Calculated properties

- thermal AB-cycle ALD of Ti$_5$Si$_3$ (A = Ti(C$_6$H$_6$)$_2$, B = SiH$_2$Cl$_2$) on Si/Ti-terminated Ti$_5$Si$_3$(0001), doses: 10 Pa for 2 s then 100 Pa for 10 s, with 5 s purges: a mean-field microkinetic model on optB88-vdW//rev-vdW-DF2 (worse than guessing on published processes) (remark: this model missed its lab check; growth from the precursor alone may be false; the model has no sink for the precursor's carbon, so any that stays limits growth; some by-products' volatility is assumed; etching; that may be false, as this functional puts deposition too far uphill; the amount may depend on the film's assumed reach) net Si growth per cycle (300 °C) -5.6 atoms/nm², net Ti growth per cycle (300 °C) -9.4 atoms/nm², net Si growth per cycle (400 °C) -5.6 atoms/nm², net Ti growth per cycle (400 °C) -9.4 atoms/nm²
- thermal ALD of ZrSi2 on Si-terminated ZrSi2(021) (axes c < a < b) from Zr(N(CH3)2)3Cp, then Si2Cl6, then H2, doses: 10 Pa for 2 s then 100 Pa for 10 s then 100 Pa for 10 s, with 5 s purges: a mean-field microkinetic model on r2SCAN+rVV10//rev-vdW-DF2 (worse than guessing on published processes) (remark: this model missed its lab check; the model has no sink for the precursor's carbon, so any that stays limits growth; no growth of ZrSi2, with solid Si3N4 favoured; that may be false, as this functional puts deposition too far uphill) net Si growth per cycle (400 °C) 0.00 atoms/nm², net Zr growth per cycle (400 °C) 0.00 atoms/nm²
- thermal ALD of TiSi2 on Si/Ti-terminated C54-TiSi2(131) (axes a < b < c) from TiCpCl3, then SiH2Cl2, doses: 10 Pa for 2 s then 100 Pa for 10 s, with 5 s purges: a mean-field microkinetic model on optB88-vdW//rev-vdW-DF2 (worse than guessing on published processes) (remark: this model missed its lab check; the model has no sink for the precursor's carbon, so any that stays limits growth; some by-products' volatility is assumed; saturation is unsure, as dense layers rebuild the surface; no growth of TiSi2, with solid SiC favoured; that may be false, as this functional puts deposition too far uphill) net Si growth per cycle (400 °C) 0.011 atoms/nm², net Ti growth per cycle (400 °C) 0.0055 atoms/nm²
- Co$_2$(CO)$_8$/Si$_2$Cl$_6$/H$_2$ thermal ALD of CoSi (dosed in that order) on Co/Si-terminated CoSi(100), doses: 10 Pa for 2 s then 100 Pa for 10 s then 100 Pa for 10 s, with 5 s purges: a mean-field microkinetic model on RPBE//rev-vdW-DF2 (worse than guessing on published processes) (remark: this model missed its lab check; growth from the precursor alone may be false; the model has no sink for the precursor's carbon, so any that stays limits growth; unlimited, CVD-like growth from an endless supply of gas, off the film's composition, with solid SiO2 favoured) net Si growth per cycle (100 °C) 0.010 atoms/nm²
- thermal ALD of TiSi on Si-terminated TiSi(210) (axes b < c < a) from Ti(N(CH3)2)3Cp, then SiHCl3, then H2, doses: 10 Pa for 2 s then 100 Pa for 10 s then 100 Pa for 10 s, with 5 s purges: a mean-field microkinetic model on r2SCAN+rVV10//rev-vdW-DF2 (worse than guessing on published processes) (remark: this model missed its lab check; the model has no sink for the precursor's carbon, so any that stays limits growth; some by-products' volatility is assumed; no growth of TiSi, with solid TiN favoured; that may be false, as this functional puts deposition too far uphill) net Si growth per cycle (100 °C) 0.00 atoms/nm², net Ti growth per cycle (100 °C) 0.00 atoms/nm², net Si growth per cycle (200 °C) 0.00 atoms/nm², net Ti growth per cycle (200 °C) 0.00 atoms/nm², net Si growth per cycle (300 °C) 0.0069 atoms/nm², net Ti growth per cycle (300 °C) 0.0069 atoms/nm²